Computed values

When Pr₃ZnC (praseodymium zinc carbide) (Pm3̄m) is calculated with PBE+D4+U, the density of states within about 0.2 eV of the Fermi energy is 0.939 states/eV per atom, the degree of spin polarisation around EF is 1.84 % and the highest spin magnetic moment among all atomic sites is 1.985 Bohr magnetons.
When ZrGa2-type TiAl₂ (+5.4% shear strain between [010] and [100]) is calculated with SCAN, the density of states within about 0.2 eV of the Fermi energy is 0.396 states/eV per atom.
We ran AM05 on ZrW2HfSi4 (Pm) and found that its density of states within about 0.2 eV of the Fermi energy is 0.622 states/eV per atom.
We ran DFT-PBEsol on Zr2CIn MAX phase (P63/mmc) and found that its density of states within about 0.2 eV of the Fermi energy is 0.294 states/eV per atom.